Calculated properties

DFT-r2SCAN predicts that the (100) surface of Zr8N7 [C2/m] (ending in half a plane of N over 4 Zr) has a work function of 4.70 eV. DFT-r2SCAN predicts that the (111) face of CdNi4Pr [F-43m, cubic] (terminated by Ni over Pr) has a work function of 3.43 eV. r2SCAN+rVV10 predicts that the (101) face of La4SiAs2 [I-42d, tetragonal] (terminated by As over LaAs) has a work function of 3.40 eV. DFT-r2SCAN predicts that the (20-1) surface of Ta5Se8 [C2/m] (ending in Ta over Se) has a work function of 3.57 eV.